{"compound": "a Si dangling bond (backed by three Si) near the interface of SiO2 on Si0.75Ge0.25(001) strained to Si", "system": "0.8 Å into the Si0.75Ge0.25 from interface 2, total charge 0, reaction: Si-H → H in one of that atom's back bonds", "method": "DFT-r2SCAN", "remark": "one path at one site in one model; only H's modes are counted; the same calculation in HSE06 missed its lab check", "vibrational zero-point term in the forward activation barrier for ¹H [eV]": -0.057, "zero-point energy contribution to the forward reaction barrier for deuterium [eV]": -0.041, "ZPE correction to the reverse activation energy (H) [eV]": -0.033, "ZPE(transition state) − ZPE(final state) for deuterium [eV]": -0.024, "reaction ZPE change, products minus reactants, with ¹H [eV]": -0.024, "ΔE_ZPE (reaction, D) [eV]": -0.017}
{"compound": "low-density amorphous structure of InGaZnO₄ at 5.24 grams per cubic centimetre", "system": "O atom (bonded to 3 In and 1 Zn at 2.07 to 2.25 Å), pristine, quenched model 3", "method": "LAK on r²SCAN geometries", "remark": "such values missed their lab check; a learned potential made the glass", "¹⁷O C_Q [MHz]": -2.74}
{"compound": "freestanding HfO₂ membrane with (011) faces and 8 cation layers, derived from the monoclinic P21/c polymorph", "system": "2×1 in-plane supercell, unpassivated", "method": "r²SCAN+rVV10", "remark": "not checked against measurements", "effective co-ordination number of cation layer 1, counting inwards from each face and averaging the two": 5.3, "effective co-ordination number of cation layer 2, counting inwards from each face and averaging the two": 6.4, "effective co-ordination number of cation layer 3, counting inwards from each face and averaging the two": 6.8, "effective co-ordination number of cation layer 4, counting inwards from each face and averaging the two": 6.8}
{"compound": "nitrogen substituting for oxygen near the interface of amorphous Al₂O₃ on amorphous InGaZnO₄", "system": "0.2 Å into the a-InGaZnO₄ from interface 1", "method": "DFT-HSE06", "remark": "one site in one model; a metastable level; includes a wider rearrangement of the stack; this method missed its lab check", "E_t − E_v (+3/+2), a-InGaZnO₄ [eV]": 1.51}
{"compound": "cleavage of the Si–H bond in the Si(GeH₃)F₂–H cluster model of SiGe by HF₂⁻ in aqueous solution", "system": "plus 3 explicit H2O, etchant conc. 1 M, proceeding associatively", "method": "ωB97M-V/C-PCM//B3LYP-D4", "remark": "this method missed its lab check; the change with temperature is unreliable", "log10 of the per-bond transition state theory rate in s⁻¹ at 80 °C in 1 M etchant": 7.2}
{"compound": "the reaction Al(CH3CH(CH2)CH3)3Cl* + Ti(N(CH3)2)2Cl* → Ti(CH3CH(CH2)CH3)(N(CH3)2)2Cl* + Al(CH3CH(CH2)CH3)2Cl* on Al-terminated γ-TiAl(110)", "method": "harmonic transition-state theory on rev-vdW-DF2", "remark": "this method missed its lab check on barriers", "common logarithm of the rate constant of the back reaction in s⁻¹ per site, at 300 °C and unit coverages": -0.7}
{"compound": "CaPtP", "space_group": "Pmc21", "system": "r2SCAN structure, axes a < c < b", "method": "PBEsol + Boltzmann transport with a constant mean free path", "remark": "not checked against measurements; it has a gap, or nearly one, in some functional, so may be no metal", "transverse ordinary magnetoresistance Δρ/ρ_0 (three-axis mean, B × mean free path = 100 T·nm) [%]": 1.5, "transverse ordinary magnetoresistance Δρ/ρ_0 (three-axis mean, B × mean free path = 1000 T·nm) [%]": 93, "ordinary (orbital) longitudinal magnetoresistance averaged over three axes at a field–mean-free-path product of 100 T nm [%]": 0.079, "ordinary (orbital) longitudinal magnetoresistance averaged over three axes at a field–mean-free-path product of 1000 T nm [%]": 0.95}
{"compound": "gas-phase reaction BMe2(NHiPr) → BHMe2 + HN=CMe2", "method": "r²SCAN-D4//PBE0-D3(BJ)", "remark": "not checked against measurements", "298 K reaction enthalpy [kJ mol⁻¹]": 214.5}